Crystal  Symmetry  Case  Method  Remark  Result
CaBi2S4  R-3m, #166  -  HSE06+D3(BJ)  -  V/N 24 Å3/atom
Cr2O  Pbcn  -  DFT-r2SCAN  -  density of electronic states g(E) within roughly 0.4 eV on either side of the Fermi level 0.893 states/eV per atom; modulus of rigidity (Hill average) 123.9 GPa; Young's modulus E in the Hill approximation 322.8 GPa; Voigt-Reuss-Hill Poisson ratio ν_VRH 0.303; polycrystalline longitudinal elastic wave velocity vl 7.951 km/s; vt (polycrystal) 4.229 km/s
famatinite Cu3SbS4  I-42m, #121  uniaxially strained by +1% along [001]  DFT-PBEsol  -  density of electronic states g(E) within roughly 0.2 eV on either side of the Fermi level 0.253 states/eV per atom; energy difference ΔE with respect to the unstrained lattice 0.258 meV atom⁻¹; axial stress under uniaxial loading (tensile positive) 0.477 GPa
Au7In2Ga2  C2/m, #12  -0.5% isotropic strain within the (001) plane  DFT-PBEsol  -  cell parameter a 11.97 Å; b-axis lattice constant 8.818 Å; cell parameter along the c axis 4.255 Å; density 13.64 g/cm^3; nearest-neighbor distance averaged over all atoms 2.624 Å; d_min(Ga–first shell) 2.558 Å
MgPtGa  P-62m, #189  -  DFT-r2SCAN  -  formation energy per atom -0.8 eV atom⁻¹
Ba2PtAl  R3m, #160  -  HISS  -  density of electronic states g(E) within roughly 0.2 eV on either side of the Fermi level 0.918 states/eV per atom; mean carrier speed at the Fermi energy 3.173 10⁵ m/s
La3NbO7  Pnma  -1.2% biaxial strain in the (100) plane  DFT-r2SCAN  doubtful  electron band mass 1.63 m_e
NiPt3Te4  Fmmm  +1% biaxial strain in the (001) plane  OFR2  -  density of electronic states g(E) within roughly 0.2 eV on either side of the Fermi level 0.160 states/eV per atom
ordered Ba0.5Ca0.5AgTeF  P4mm, #99  lattice fixed to that of BaSrAg2Te2F2  GW (G0W0@PBEsol)  -  computed minimum direct band gap 2.047 eV
C32H30O8S2  P-1, #2  P = 1 GPa  rVV10  -  computed minimum direct band gap 0.707 eV
Ti2Pt3Ni3  Pmmm, #47  -  EAM (force field)  -  modulus of rigidity (Hill average) 55.67 GPa; Young's modulus E in the Hill approximation 151.9 GPa; Voigt-Reuss-Hill Poisson ratio ν_VRH 0.364; polycrystalline longitudinal elastic wave velocity vl 4.482 km/s; vt (polycrystal) 2.073 km/s; Debye temperature from elastic constants 290.3 K
Ti2AuAg  I4/mmm, #139  -  MACE-MPA-0 (machine-learned potential)  -  compression modulus 125 GPa